crystal, symmetry, system, method, remark, result
BaHg, Pm-3m, "neutral Ba vacancy, 32-atom cell", SCAN, -, N(E) within ~0.4 eV of EF 0.775 states/eV per atom
MoWSi₄, Cmmm, "neutral Si vacancy (next to 3 Mo, 5 Si and 2 W), supercell size: 36 atoms", PBEsol, -, N(E) within ~0.4 eV of EF 0.306 states/eV per atom
MoReS₂Te₂, Imm2, "In atom occupying a Mo lattice site, 1 out of 4", PBE, -, N(E) within ~0.4 eV of EF 0.415 states/eV per atom
HfZrTiN₃, P3m1, "neutral Zr antisite on the Hf site, supercell size: 24 atoms", optB88-vdW, -, N(E) within ~0.4 eV of EF 0.350 states/eV per atom
CuBi₂, I4/mcm, "Ni atom occupying a Cu lattice site, 1 out of 8", PBE, -, N(E) within ~0.4 eV of EF 0.510 states/eV per atom
AuLi₃, Fm3̄m, "Ni atom occupying an Au lattice site, 1 out of 8", PW91, -, N(E) within ~0.4 eV of EF 0.345 states/eV per atom
SnGe₆C, P3m1, "neutral Ge vacancy (site 6 of 6), supercell size: 32 atoms", SCAN, -, N(E) within ~0.4 eV of EF 0.139 states/eV per atom
SnGeSi, P-3m1, -, PBEsol, -, N(E) within ~0.4 eV of EF 0.093 states/eV per atom
SnGe, P21/m, "neutral Ge vacancy (next to 4 Sn), 24-atom cell", PBE, -, N(E) within ~0.4 eV of EF 0.260 states/eV per atom
TiCrN₂, P4/mmm, "Ni atom occupying a Cr lattice site, 1 out of 8", PBEsol, -, N(E) within ~0.4 eV of EF 0.511 states/eV per atom; DOS spin polarization near EF 2.55 %; largest local magnetic moment (spin contribution) 2.325 Bohr magnetons
Mg₂AuCu₃, R3̄m, "neutral Mg antisite on the Au site, biaxially strained by -0.75% in the (0001) plane ({111} in cubic notation), cell of 24 atoms", WC, -, N(E) within ~0.4 eV of EF 0.371 states/eV per atom
tantalum ditelluride, P6₃/mmc, "Se atom occupying a Te lattice site, 1 out of 16", LDA, "doubtful: the cells may differ in a second way, such as a distortion that only some of them made, so their differences needn't come from the stated change", N(E) within ~0.4 eV of EF 0.605 states/eV per atom
MoSi₄C₅, P3m1, -, PBEsol, "doubtful: the average over energy may be far from the value at the Fermi level itself, and can even change the other way", N(E) within ~0.4 eV of EF 0.212 states/eV per atom
LiPtF6, R-3, "Ge substituting for Pt, 1 in 4", PBE, doubtful, N(E) within ~0.4 eV of EF 0.617 states/eV per atom
Sn2CGe, Cm, -, r2SCAN, -, N(E) within ~0.4 eV of EF 0.079 states/eV per atom
IrAl₂, P4/mmm, "Sn atom occupying an Al lattice site, 1 out of 16", r2SCAN+rVV10, -, N(E) within ~0.4 eV of EF 0.294 states/eV per atom
C14 YOs₂, -, -, LAK, -, N(E) within ~0.4 eV of EF 0.843 states/eV per atom
GeSi₇, R3, "neutral Si vacancy (site 3 of 3), supercell size: 32 atoms", vdW-DF-C09, -, N(E) within ~0.4 eV of EF 0.182 states/eV per atom
TaW3Si8, P4/mmm, -, PBEsol, -, N(E) within ~0.4 eV of EF 0.223 states/eV per atom
PbNbO₃, Pm3̄m, "Al atom occupying a Pb lattice site, 1 out of 8", r2SCAN, -, N(E) within ~0.4 eV of EF 0.358 states/eV per atom
β′-AgCd, -, -, r2SCAN+D3(BJ), -, N(E) within ~0.4 eV of EF 0.271 states/eV per atom
SnGe6Si, P3m1, "neutral Ge-on-Sn antisite, 32-atom cell", optB86b-vdW, -, N(E) within ~0.4 eV of EF 0.073 states/eV per atom
BaPtSi, P213, -, PBE, -, N(E) within ~0.4 eV of EF 0.282 states/eV per atom
ScTaC₂, R3̄m, "Nb atom occupying a Ta lattice site, 1 out of 7", PBEsol, -, N(E) within ~0.4 eV of EF 0.163 states/eV per atom
lanthanum hexaboride, Pm3̄m, "Sr atom occupying a La lattice site, 1 out of 8", r2SCAN, -, N(E) within ~0.4 eV of EF 0.126 states/eV per atom
TaNb₄N₅, P6̄m2, "neutral N vacancy (site 3 of 3), supercell size: 40 atoms", PBE, -, N(E) within ~0.4 eV of EF 0.237 states/eV per atom
Ge4Si3C, P3m1, -, LDA, -, N(E) within ~0.4 eV of EF 0.132 states/eV per atom
MgCu₂, Fd3̄m, -, r2SCAN, -, N(E) within ~0.4 eV of EF 0.365 states/eV per atom
TaMoS₃Se, P3m1, "neutral Mo antisite on the Ta site, supercell size: 24 atoms", rev-vdW-DF2, -, N(E) within ~0.4 eV of EF 0.303 states/eV per atom
Nb₃CN₂, I4/mmm, "Ta atom occupying a Nb lattice site (next to 1 C and 5 N), dopant: Ta, 3.7%", PBEsol, -, N(E) within ~0.4 eV of EF 0.451 states/eV per atom
palladium diarsenide, Pa3̄, "neutral O in an interstitial position, supercell size: 24 atoms", LDA, -, N(E) within ~0.4 eV of EF 0.253 states/eV per atom
ZrTiN₂, P4/mmm, "neutral O in an interstitial position, supercell size: 32 atoms", r2SCAN, -, N(E) within ~0.4 eV of EF 0.397 states/eV per atom